DFT results

With DFT (r2SCAN), we obtain for LiPd7 (space group Fm-3m) a density of states within about 0.2 eV of the Fermi level of 1.425 states/eV per atom.
Calculations on Ag2Pt (space group Cmcm) with DFT (PBEsol) yield a density of states within about 0.2 eV of the Fermi level of 0.307 states/eV per atom, a Drude plasma energy (mean over directions) of 5.339 eV and a resistivity times mean free path, ρλ (mean over directions) of 14.50 10⁻¹⁶ Ω m².
Calculations on CaP2Rh2 (space group I4/mmm) with TPSS yield a density of states within about 0.2 eV of the Fermi level of 0.565 states/eV per atom.
With optB88-vdW, we obtain for InMg3Ni2Rh2 (space group Fmmm) (+3% biaxial strain in the (100) plane) a density of states within about 0.2 eV of the Fermi level of 0.324 states/eV per atom, an energy relative to the unstrained cell of 13.05 meV/atom and a mean in-plane stress, positive in tension of 4.424 GPa.
With WC, we obtain for MgAuP (space group P4/nmm) a density of states within about 0.2 eV of the Fermi level of 0.111 states/eV per atom.
With r2SCAN+SOC, we obtain for SnTi2Zn (space group P4/mmm) (on the lattice of Ti2ZnAl) a density of states within about 0.2 eV of the Fermi level of 0.755 states/eV per atom and a mean Fermi velocity of 3.338 10⁵ m/s.
With HISS, we obtain for CaHf2Ir2 (space group I4/mmm) a density of states within about 0.2 eV of the Fermi level of 0.467 states/eV per atom.
With DFT (r2SCAN), we obtain for molybdenum digermanide (space group Fddd) a density of states within about 0.2 eV of the Fermi level of 0.114 states/eV per atom.
Calculations on GeTi (space group Imm2) (on the lattice of SnGe) with MS2 yield a density of states within about 0.2 eV of the Fermi level of 0.401 states/eV per atom, a spin polarisation near the Fermi level of 42.29 % and a largest spin moment on one atom of 1.366 μB.
With DFT (r2SCAN), we obtain for Ta6O (space group C2/m) (at 15 GPa) a density of states within about 0.2 eV of the Fermi level of 0.466 states/eV per atom.
Calculations on GeV (space group P213) with DFT (r2SCAN) yield a density of states within about 0.2 eV of the Fermi level of 0.489 states/eV per atom.
With hybrid DFT (HSE06), we obtain for CdNi (space group Pnma) a density of states within about 0.2 eV of the Fermi level of 0.416 states/eV per atom.